orthorhombic diantimony trisulfide, S vacancy migration, ion charge: -2, path: the easiest
functional: r2SCAN+rVV10 on a learned potential's paths
migration barrier Em: 0.67 eV

CuPt-ordered InAs₀.₅P₀.₅, Sn_In, site 3a at 0 0 0
functional: HSE
(+1/0) CTL above the VBM: 0.83 eV
(+1/0) CTL below the CBM: 0.00 eV

HfO₂ (hafnium(IV) oxide) (space group Pca2₁), Si interstitial migration, polar orthorhombic, neutral charge state
functional: HSE
migration energy barrier along the [0 0 1] direction: 1.39 eV

HgGeTe (space group P3m1), (0001) surface, ending in Hg over Ge
functional: r2SCAN+rVV10
electron work function: 3.65 eV

Ba₂CaB₂O₆ (space group C2/m), N_O, site 8j at 0.02 0.28 0.27
functional: HSE
(+1/0) CTL above the VBM: 0.84 eV
(+1/0) CTL below the CBM: 5.06 eV
(0/−1) CTL above the VBM: 2.81 eV
(0/−1) CTL below the CBM: 3.08 eV

ordered Ga₀.₂₅Al₀.₇₅N (space group Pmn2₁), (100) surface plane, terminated by GaAlN₂ over Al₂N₂, from the bulk band edges
functional: r²SCAN
ionization potential (IP): 6.28 eV

wurtzite gallium mononitride (space group P6₃mc), Cd_Ga-Ca_Ga pair
functional: r²SCAN
binding energy Eb (Ca_Ga⁰ + Cd_Ga⁰ → (Ca_Ga-Cd_Ga)⁰, positive means attraction): 0.19 eV
binding energy Eb (Ca_Ga⁰ + Cd_Ga⁻¹ → (Ca_Ga-Cd_Ga)⁻¹, positive means attraction): 0.26 eV
binding energy Eb (Ca_Ga⁻¹ + Cd_Ga⁻¹ → (Ca_Ga-Cd_Ga)⁻², positive means attraction): -0.49 eV

BaCu4S3 (space group Cmcm), Ba vacancy, in the growth that favours it most
functional: r2SCAN with HSE06 band edges
remark: The perfect crystal gains by a distortion that a defect or a carrier set off in another calculation, so it is probably unstable at 0 K, and these numbers are for the undistorted form
E_f(q = 0, EF = E_VBM): 1.18 eV
E_f(q = -1, EF = E_VBM): 1.19 eV
E_f(q = -2, EF = E_VBM): 1.25 eV

Ni₆YSi₆ (space group P4̄b2), (001) surface plane, terminated by a half-occupied layer of Y over 2 Si
functional: r²SCAN
perpendicular relaxation of the outermost yttrium atoms away from the slab's central plane: -0.39 Å

β-gallium monotelluride, N_Te
functional: HSE
(0/−1) CTL above the VBM: 0.04 eV
(0/−1) CTL below the CBM: 0.86 eV

ZnBaGeSe₄ (space group Ama2), (010) surface plane, terminated by a half-occupied layer of Ba over Se
functional: r2SCAN+rVV10
perpendicular relaxation of the outermost barium atoms away from the slab's central plane: -0.52 Å

AlRhY₄ (space group F4̄3m), (111) surface plane, terminated by 3 Y over RhAl₃ and, on the other side, terminated by 4 Y over 3 Rh
functional: r²SCAN
surface energy averaged over both terminations: 1.30 J m-2
tensile surface stress averaged over both faces and all in-plane directions: 1.3 N/m

Sc₂Sr₃O₅Te (space group P4/mmm), (102) surface plane, terminated by a half-occupied layer of Sr over O, from the bulk band edges
functional: r²SCAN
ionization potential (IP): 3.38 eV

V₃LaO₉ (space group P2₁/m), vanadium self-interstitial
functional: HSE
(+5/+3) CTL above the VBM: 1.34 eV
(+5/+3) CTL below the CBM: 2.86 eV
(+3/+2) CTL above the VBM: 2.22 eV
(+3/+2) CTL below the CBM: 1.99 eV
(+2/+1) CTL above the VBM: 2.57 eV
(+2/+1) CTL below the CBM: 1.63 eV

In₂Cu₂PdNiZr₂ (space group P4̄m2), (101) surface plane, terminated by 2 In over NiPd and, on the other side, terminated by 2 Cu over 2 Zr
functional: r²SCAN
surface energy averaged over both terminations: 1.77 J m-2
tensile surface stress averaged over both faces and all in-plane directions: 1.1 N/m

Ge0.625Sn0.375Se (space group Pnma), random alloy
functional: r2SCAN+rVV10
alloy mixing energy E_mix: 5.9 meV/atom
Ω (regular solution model): 0.050 eV per shared site
density: 5.59 g/cc
departure of the cell volume from Vegard's law (positive if larger): 0.5 %

Ge4Te3Se (space group P2/c), (010) surface, ending in Te over Se, from the bulk band edges
functional: HSE
electron affinity χ: 3.99 eV

InMg₂SrGe (space group I4mm), (103) surface plane, terminated by Mg over Ge
functional: r²SCAN
electron work function: 3.58 eV

B19 MoIr (space group Pmma), (001) surface, ending in Ir over Mo
functional: r²SCAN
surface energy: 2.62 J m-2

LaIrIn (space group P-62m), In and La on each other's sites, charge: 0
functional: r²SCAN
formation energy of a close antisite pair: 1.43 eV

GaPt₂Zr₂Sb (space group I4̄2d), N_Sb
functional: HSE
(−3/−4) CTL above the VBM: 1.34 eV
(−3/−4) CTL below the CBM: 0.06 eV

HgZnSe2 (space group I-42d), self-trapped electron
functional: r2SCAN+rVV10
remark: no self-trapped carrier was found
trapping energy E_trap: 0.00 eV

Zr₃C₂N (space group P3̄m1), (101̄1) surface plane, terminated by a half-occupied layer of Zr over C, Zr and N
functional: r²SCAN
mean in-plane tensile surface stress: 1.0 N/m

Y₃Si (space group Pnma), (010) surface plane, terminated by Y over YSi
functional: r²SCAN
mean in-plane tensile surface stress: 1.5 N/m

Mo0.111W0.889Se2 (space group P63/mmc), random alloy
functional: HSE
theoretical bandgap energy: 1.48 eV

Ag₂GeO₃ (silver metagermanate) (space group P2₁2₁2₁), Vac_Ag, site 4a at 0.02 0.1 0.27
functional: r2SCAN with HSE06 band edges
unpaired electron count at charge 0: 1
unpaired electron count at charge -1: 0.00

Ge2As2Se5 (space group P-3m1), As vacancy, in the growth that favours it most
functional: r2SCAN+rVV10 with HSE06 band edges
remark: By its imaginary polar vibration the perfect crystal would distort at 0 K, and these numbers are for the undistorted form; Its formation energy is below zero at every Fermi level, so either the crystal takes up this defect in bulk, or a competing phase that would limit it isn't listed
E_f(q = 0, EF = E_VBM): -0.51 eV
E_f(q = -1, EF = E_VBM): -0.51 eV
E_f(q = -2, EF = E_VBM): -0.50 eV
E_f(q = -3, EF = E_VBM): -0.49 eV

CuLuSi (space group P6₃/mmc), (0001) surface plane, terminated by CuSi over Lu and, on the other side, terminated by Lu over CuSi
functional: r²SCAN
surface energy averaged over both terminations: 1.90 J m-2
tensile surface stress averaged over both faces and all in-plane directions: 1.4 N/m

rhombohedral lanthanum gallium oxide (space group R3̄c), (101̄4) surface plane, terminated by O over LaGaO
functional: r²SCAN
theoretical surface band gap: 3.38 eV

GaRuSc (space group Imma), (110) surface plane, terminated by a half-occupied layer of RuGa over Sc
functional: r²SCAN
electron work function: 3.93 eV

BaPbSi2O6 (space group Cmcm), (010) surface, ending in Ba over 4 O
functional: r²SCAN
perpendicular relaxation of the outermost barium atoms away from the slab's central plane: -0.47 Å

KCdSb (space group P4/nmm), Cd vacancy, in the growth that favours it most
functional: r2SCAN+rVV10 with HSE06 band edges
E_form (EF at midgap): 1.09 eV